Computed values

## breakdown of CHC already adsorbed on Al/Sc-terminated Al₃Sc(111) into CH* and adsorbed C
optB88-vdW//rev-vdW-DF2 results
remark: not checked against measurements; an adsorbed atom has sunk below the surface
reaction energy with each species adsorbed separately: -0.41 eV

## zircon-type hafnium silicate, hafnium vacancy defect (VHf), charge -1, spin 1/2, about C1 symmetry, nucleus: Hf with 8 O at 2.10 to 2.26 Å, 4.55 Å from the atom with the most spin
PBEsol on HSE06 geometries results
remark: this charge is never the stable one
site spin magnetisation (Voronoi-cell integration): -0.001 electrons

## underdense amorphous InGaZnO₄ of density 5.53 g/cm³, O atom (bonded to 2 In, 1 Ga and 1 Zn; 2.98 Å from the defect) at an O vacancy holding two H (charge 0; as two H on metals; the missing O was bonded to 1 In and 2 Ga; nearest metals Ga at 1.6 Å, In at 2.2 Å, Ga at 2.5 Å, Zn at 2.9 Å and Ga at 3.6 Å)
r²SCAN results
remark: not checked against measurements; a learned potential made the glass; with the core hole its sign may differ
initial-state oxygen 1s core-electron binding energy minus its mean value in the film without defects: 0.41 eV
O 1s binding energy shift without final-state effects, relative to the same atom in the absence of the defect: 0.08 eV

## 4H-SiC (P63mc), Er on C's site, on the 2a site with 4 Si neighbours at a mean 1.89 Å
r²SCAN results
number of unpaired non-4f electrons (q = +5): 0.0
number of unpaired non-4f electrons (q = +4): 1
number of unpaired non-4f electrons (q = +3): 0.0
number of unpaired non-4f electrons (q = +2): 1
number of unpaired non-4f electrons (q = +1): 0.0
number of unpaired non-4f electrons (q = -1): 0.0

## amorphous MoO3 with 4.1 OH per nm² (a model of molybdenum's native oxide), carrying the product of Mo(CO)6 → Mo(CO)5* + CO, reaction Mo(CO)5* + H2 → Mo(CO)5(H2) (which leaves the surface), 1.46 nm² cell, gas at 10 Pa
transition-state theory on optB88-vdW//r2SCAN+rVV10 results
remark: not checked against measurements; from a constrained structure, not a true saddle; one patch of a glass that a learned potential made; the precursor's own reaction is doubtful; with estimated vibrations
log10 of the net turnover frequency in s⁻¹ at 150 °C, neglecting competing reactions: -4.2
log10 of the net turnover frequency in s⁻¹ at 250 °C, neglecting competing reactions: -2.6
log10 of the net turnover frequency in s⁻¹ at 350 °C, neglecting competing reactions: -1.5
log10 of the net turnover frequency in s⁻¹ at 450 °C, neglecting competing reactions: -0.7

## gas-phase dissociative ionization e⁻ + P(OMe)2 → P(OMe)⁺ + OCH3 + 2 e⁻
ωB97M-V//ωB97X-D3(BJ) results
remark: not checked against measurements
minimum energy thermochemically required for the reaction at 0 K: 11.41 eV

## tetragonal (P42/nmc) HfO2 with Ce on 37.5% of the cation sites, stress-free, one quasi-random Hf20Ce12O64 cell
HSE06 on r2SCAN+rVV10 geometries results
remark: not checked against measurements; the polar phase is strongly distorted; the tetragonal cell is distorted, and is tetragonal only on average
HOMO offset relative to the polar orthorhombic Pca2_1 phase, with levels aligned at the anions: -0.06 eV
conduction-band offset relative to the polar Pca21 phase (anion-aligned): -0.04 eV

## clean Mo(110), reaction Hf(NMe2)4 → C8H23HfN4* + H* (by C-H scission; Hf(NMe2)4 = tetrakis(dimethylamido)hafnium) at a full inhibitor layer of ethanol (bound by EtOH → C2H5O* + ½ H2; 5.9 per nm²), 1.54 nm² cell, gas at 10 Pa
transition-state theory on r2SCAN+rVV10 results
remark: not checked against measurements; an unconfirmed saddle; assumes that the H is carried off; with estimated vibrations
log10 of the net turnover frequency in s⁻¹ at 150 °C, neglecting competing reactions: -15.4
log10 of the net turnover frequency in s⁻¹ at 250 °C, neglecting competing reactions: -13.7
log10 of the net turnover frequency in s⁻¹ at 350 °C, neglecting competing reactions: -12.4

## SnRhZr (P6̄2c), r2SCAN structure
r2SCAN + Boltzmann transport with a constant relaxation time results
remark: this method missed its lab check on Hall coefficients for a constant mean free path; so anisotropic that a polycrystal's value can lie far from the mean
ordinary Hall coefficient R0 at 295 K in a weak field parallel to a (negative for electron-like carriers): -7.83 ×10⁻¹⁰ m³/C
ordinary weak-field Hall coefficient at 295 K with the field along the c axis (negative for electron-like carriers): -3.01 ×10⁻¹⁰ m³/C
direction-averaged ordinary low-field Hall coefficient RH at 295 K (negative for electrons): -6.22 ×10⁻¹⁰ m³/C

## w-AlN with 33.3% Sc on the cation sublattice, ordered as complete columns parallel to c, stress-free, Al32Sc16N48 cell
r²SCAN results
remark: the same calculation in r2SCAN+rVV10 missed its lab check
ε∞ (E ⊥ c): 4.97
ε∞ (E ∥ c): 5.15

## Si2N2O (Cmc21), Cu on Si's site, charge +1, spin 2, about C1 symmetry, nucleus: O with 1 Si at 1.61 Å and 1 Cu at 1.78 Å, 1.78 Å from the atom with the most spin
PBEsol on HSE06 geometries results
remark: the sign means little, as η is near 1
nuclear quadrupole coupling constant of ¹⁷O: -3.17 MHz

## LiF(100), reaction Li(PMe3)* + F* → Li vacancy + LiF(PMe3)(g) at a top Li atom (originally bonded to 5 F), 1.18 nm² cell
RPBE//r2SCAN+rVV10 results
remark: not checked against measurements
desorption energy of the etching product: 2.43 eV

## Si(100)-(2×1), with one H on each dimer atom, C atom (in CH3; bonded to 3 H, and to Si of the surface; one of 2 alike) of reacted InMe3 (split into CH3In (on Si) and 2 × CH3 (on Si)), coverage 0.85 per nm²
HSE06 ΔSCF on r2SCAN+rVV10 geometries results
remark: its lab check passed, but had no case like this; other products may be lower
C 1s BE (vs. E_vac of the adsorbate-free surface, one-point calibration to experiment): 288.94 eV

## clean W(110), reaction Hf(NMe2)4 → C8H23HfN4* + H* (by C-H scission; Hf(NMe2)4 = tetrakis(dimethylamido)hafnium) at a full inhibitor layer of diethyl sulfide (bound by Et2S → C2H5S* + C2H5*; 2.7 per nm²), 1.48 nm² cell
r2SCAN+rVV10 results
remark: the inhibitors move aside, over an unknown barrier
C–H distance between the reacting atoms in the transition state: 1.62 Å
H–W distance between the reacting atoms in the transition state: 1.85 Å
C–W distance between the reacting atoms in the transition state: 2.54 Å

## amorphous SiO2 with 4.1 OH per nm², band of the antisymmetric deformation of CH3 bonded to N (4 modes per cell) at the reacting site before the step O-H* + O-SiMe2(NMe2)* → (O)2SiMe2* + HNMe2 (earlier: SiMe2(NMe2)2 binds at O-H and loses NMe2 as HNMe2), 1.5 nm² cell
rev-vdW-DF2 results
remark: such values missed their lab check in r2SCAN+rVV10; one small patch, and a learned potential made the glass
intensity-weighted average harmonic wavenumber: 1449 cm^-1

## 4H-SiC (P63mc) with P on 6.25% of the Si sites (3.0×10²¹ cm⁻³), periodic array of neutral dopants, site beside 4 C (quasi-cubic), at the undoped r2SCAN lattice, site symmetry 3m, no spin-orbit coupling
r²SCAN results
remark: not checked against measurements; another form is close in energy, and other methods may prefer it
v_doped/v_undoped (band velocity at the Fermi surface, supercell folding corrected): 0.98
spectral weight of the unfolded band at the Fermi surface: 86 %
fraction of the band's weight on phosphorus at the Fermi surface: 17 %
Fermi-surface band character from the original atom on the dopant site, before substitution: 4.5 %

## HfO₂ in the orthorhombic Pbcn structure with 3.12% Cd on the cation sublattice and 1.56% charge-compensating vacancies on the O sublattice, stress-free, one quasi-random Hf31CdO63 cell
LDA results
remark: not checked against measurements
shortest pseudocubic lattice parameter: 4.909 Å
intermediate pseudocubic lattice parameter: 5.142 Å
longest cell edge in the pseudocubic setting: 5.600 Å

## baddeleyite-type hafnia, sodium substitutional on hafnium (NaHf), net spin 1 μB at charge 0 and 0 μB at charge -1, in a metastable form at charge -1
HISS results
mass-weighted displacement ΔQ between charge states 0 and -1: 5.30 amu^½ Å
maximum atomic displacement between charge states 0 and -1: 0.73 Å

## tetragonal PbTiO3 (P4mm), P on Ti's site
r2SCAN with HSE06 band edges + a polaron self-interaction correction results
remark: a charge may not be stable; the host's gap is unsure; this method missed its lab check
transition level ε(1+/0) measured from the VBM: 2.77 eV
transition level ε(1+/0) measured down from the CBM: 0.29 eV
transition level ε(0/1-) measured from the VBM: 2.78 eV
transition level ε(0/1-) measured down from the CBM: 0.27 eV

## clean Ru(0001), tetrakis(dimethylamido)molybdenum adsorbed, 1.01 nm² cell
r2SCAN+rVV10 results
remark: crowded by its periodic images
change in the cell's dipole moment on adsorption (positive if its positive end points outward): 1.12 e Å
Δφ on adsorption: -2.04 eV
zero-point energy correction to the adsorption energy: 0.03 eV
harmonic adsorption entropy at 250 °C and 1 bar: -286 J/(mol K)

## Al8Mo3 (C2/m), Mo on Al's site, the 4i Al site whose nearest neighbor is Al at 2.68 Å, cell with β = 101°
PBEsol + dilute-defect thermodynamics results
remark: not checked against measurements
effective energy of formation of the defect at low temperature, stoichiometric crystal: 1.87 eV

## Mg/Ta co-substituted wurtzite GaN with cation-site fractions of 4.17% Mg and 2.08% Ta, stress-free, one quasi-random Ga45Mg2TaN48 cell, single domain
r2SCAN+rVV10 results
remark: not checked against measurements
piezoelectric coefficient e33: 0.86 C m⁻²
piezoelectric coefficient e31: -0.44 C m⁻²
piezoelectric coefficient e15: -0.30 C m⁻²
clamped-film piezoelectric coefficient e31,f: -0.67 C m⁻²

## gas-phase dissociative electron attachment e⁻ + GaMe2(vinyl) → GaMe(vinyl) + CH3⁻
B2GP-PLYP-D3(BJ)//ωB97X-D3(BJ) results
remark: not checked against measurements
minimum energy thermochemically required for the reaction at 0 K: 3.26 eV

## substitutional P on the Ta site in amorphous Ta₂N, mean over sites
r²SCAN results
remark: a learned potential made the glass
net Bader charge of P: -0.48 e
P Bader volume: 16.6 Å^3
P magnetic moment: 0.0 μB
nearest-neighbor distance of P: 1.95 Å